Computed values

orthorhombic BiCu5La12 in Immm by r2SCAN => N(E_F) including spin-orbit coupling 0.91 per eV per atom
tetragonal IrMnCaP2 in I-4m2 by r2SCAN => N(E_F) including spin-orbit coupling 0.26 per eV per atom, binding energy per atom relative to free atoms (SOC included) 4.57 eV/atom
triclinic Bi3Sn4In4 in P-1 by r2SCAN+rVV10 => N(E_F) including spin-orbit coupling 0.47 per eV per atom
Rh7Ir in Fm-3m by r2SCAN => N(E_F) including spin-orbit coupling 1.20 per eV per atom, binding energy per atom relative to free atoms (SOC included) 5.41 eV/atom
orthorhombic Au2Pt2Sc5 in Cmce by r2SCAN => N(E_F) including spin-orbit coupling 0.86 per eV per atom
rhombohedral Bi2Ti3 in R-3m by r2SCAN => N(E_F) including spin-orbit coupling 0.53 per eV per atom
tetragonal AgIrCa2N in P4/mmm by r2SCAN => N(E_F) including spin-orbit coupling 0.35 per eV per atom
tetragonal GaIr2CaGe in P4/nmm by r2SCAN => N(E_F) including spin-orbit coupling 0.36 per eV per atom
tetragonal SnAg2YS4 in I-4m2 by r2SCAN => N(E_F) including spin-orbit coupling 0.24 per eV per atom
tetragonal In3IrLa4 in P4/mmm by r2SCAN => N(E_F) including spin-orbit coupling 0.71 per eV per atom
tetragonal Bi2Zr in I4/mcm by r2SCAN+rVV10 => N(E_F) including spin-orbit coupling 0.34 per eV per atom
rhombohedral ordered HgTe0.75S0.25 in R3m by r2SCAN+rVV10 => N(E_F) including spin-orbit coupling 0.02 per eV per atom
hexagonal Ti4C3Sb in P63/mmc by r2SCAN => N(E_F) including spin-orbit coupling 0.27 per eV per atom
orthorhombic MoWNb in Fmm2 by r2SCAN => N(E_F) including spin-orbit coupling 0.47 per eV per atom
monoclinic Ca6Sb2PS in P21/c by r2SCAN+rVV10 => N(E_F) including spin-orbit coupling 0.22 per eV per atom
hexagonal In2Pt4YLa in P-6m2 by r2SCAN => N(E_F) including spin-orbit coupling 0.47 per eV per atom
tetragonal SnBa4Sb in I41/amd by r2SCAN => N(E_F) including spin-orbit coupling 0.35 per eV per atom
tetragonal ZnPt2V in P4/mmm by r2SCAN => N(E_F) including spin-orbit coupling 0.38 per eV per atom, binding energy per atom relative to free atoms (SOC included) 4.74 eV/atom
tetragonal Sn3Mg5K2 in I4/mmm by r2SCAN => N(E_F) including spin-orbit coupling 0.30 per eV per atom
rhombohedral Sn2V3Ta3 in R32 by r2SCAN => N(E_F) including spin-orbit coupling 1.01 per eV per atom
hexagonal Pd9Rh3Ta4 in P-6m2 by r2SCAN => N(E_F) including spin-orbit coupling 0.28 per eV per atom
Pd5InSn in P4/mmm by r2SCAN => N(E_F) including spin-orbit coupling 0.26 per eV per atom
tetragonal Co2FeTa2Ti5 in P4/mbm by r2SCAN => N(E_F) including spin-orbit coupling 0.87 per eV per atom, binding energy per atom relative to free atoms (SOC included) 5.32 eV/atom
tetragonal Ta3Sr4O10 in I4/mmm by r2SCAN => N(E_F) including spin-orbit coupling 0.22 per eV per atom
orthorhombic Au5CuPd in Cmmm by r2SCAN => N(E_F) including spin-orbit coupling 0.33 per eV per atom
hexagonal GaTaTiN in P-6m2 by r2SCAN => N(E_F) including spin-orbit coupling 0.51 per eV per atom
tetragonal Au3MoTi4 in P4/mmm by r2SCAN => N(E_F) including spin-orbit coupling 0.84 per eV per atom
tetragonal Zn3CuPt4La2 in P-4m2 by r2SCAN => N(E_F) including spin-orbit coupling 0.40 per eV per atom, binding energy per atom relative to free atoms (SOC included) 4.46 eV/atom
tetragonal Am5AgS8 in I-4 by r2SCAN => N(E_F) including spin-orbit coupling 0.98 per eV per atom
orthorhombic AuSrBaGe3 in Fmmm by r2SCAN => N(E_F) including spin-orbit coupling 0.17 per eV per atom
monoclinic Pt2NiTe6 in C2/m by r2SCAN+rVV10 => N(E_F) including spin-orbit coupling 0.39 per eV per atom
rhombohedral Pt2Y3 in R-3 by r2SCAN => N(E_F) including spin-orbit coupling 0.97 per eV per atom, binding energy per atom relative to free atoms (SOC included) 5.63 eV/atom